{"compound": "clean Mo(110) vs. amorphous InGaZnO₄ with 6.9 OH/nm²", "system": "initial uptake of bis(ethylbenzene)molybdenum with no inhibitor, precursor partial pressure 10 Pa", "method": "transition-state theory on rev-vdW-DF2//r2SCAN+rVV10 (no better than guessing on published processes)", "remark": "this method missed its lab check on sticking probabilities; first steps on ideal surfaces, not a film's selectivity; one patch of a glass that a learned potential made; the slab has a lower form; this approach missed its lab check on selectivity; uptake on InGaZnO4 may be too low; uptake on Mo(110) may be too high", "lg of the substrate-to-substrate uptake rate ratio, Mo(110) divided by InGaZnO₄, T = 150 °C": 9.9, "lg of the substrate-to-substrate uptake rate ratio, Mo(110) divided by InGaZnO₄, T = 250 °C": 9.0, "lg of the substrate-to-substrate uptake rate ratio, Mo(110) divided by InGaZnO₄, T = 350 °C": 8.3}